Simulation summary

| Crystal | System | Functional | Remark | ⟨E⟩ − E_VBM of the lowest majority-spin V d conduction-band level [eV] | Lower edge of the lowest majority-spin V d band in the conduction band relative to the VBM [eV] | top of the lowest vanadium d level, majority spin, in the conduction band, above the valence band edge [eV] | Lowest majority-spin V d-level occupancy in the CB [%] | Share on V of the lowest majority-spin V d level in the conduction band [%] |
|---|---|---|---|---|---|---|---|---|
| InGaZnO4 (R3m) with V on 11.1% of the In sites (1.4×10²¹ cm⁻³) | crystal with Ga and Zn in separate layers, periodic array of neutral dopants, at the undoped r2SCAN lattice, site symmetry m, no spin-orbit coupling | HSE06 on r2SCAN geometries | not checked against measurements; another form is close in energy, and other methods may prefer it; the relaxation didn't fully converge | 4.39 | 4.36 | 4.42 | 0.0 | 86 |
| V-doped 3C-SiC (F-43m) with 3.12% of the Si sites substituted (1.5×10²¹ cm⁻³) | periodic array of neutral dopants, at the undoped r2SCAN lattice, site symmetry -42m, no spin-orbit coupling | r²SCAN | not checked against measurements; another form is close in energy, and other methods may prefer it | 1.92 | 1.83 | 1.98 | 0.0 | 83 |